DFT results

hydroxylated monoclinic (-111) HfO2 with surface densities of 2.3 × 10¹⁴ cm⁻² terminal OH, 2.3 × 10¹⁴ cm⁻² bridging OH and 2.3 × 10¹⁴ cm⁻² H2O, Cl atom (bonded to Hf, and to Hf of the surface) of intact adsorbed HfCl4, surface concentration Γ = 0.76 nm⁻²
functional: r²SCAN+rVV10
remark: a bond of the surface opens
Cl-Hf bond distance: 2.52 angstrom
interatomic distance of the Cl-Hf bond (adsorbate to substrate): 2.69 angstrom
perpendicular height above the outermost heavy atom of the adsorbate-free substrate: 0.7 angstrom